First-principles data

A Ru interstitial (Ruᵢ) in monoclinic As₂Se₃ was studied in r²SCAN+rVV10, where its r_min(Ru–Se), charge state q = +2 equals 2.51 angstrom, its r_min(Ru–Se), charge state q = +1 equals 2.50 angstrom, its r_min(Ru–As), charge state q = 0 equals 2.36 angstrom, its r_min(Ru–As), charge state q = -1 equals 2.36 angstrom and its r_min(Ru–As), charge state q = -2 equals 2.32 angstrom. Within r²SCAN+rVV10, a Ru interstitial (Ruᵢ) in 2H-WSe₂ is found to have a r_min(Ru–Se), charge state q = +2 of 2.50 angstrom and a r_min(Ru–Se), charge state q = +1 of 2.36 angstrom.